Simulation summary

[r2SCAN+rVV10] Co_5 cluster on α-cristobalite SiO2(101) with 4.9 Si-CH3 groups per nm², lowest form found, unreacted with the surface (remark: this method missed its lab check; rests on an intact structure that is metastable against reacting with the surface; the reference is hcp Co, though this method puts fcc lower): energy per atom relative to the bulk metal = 2.58 eV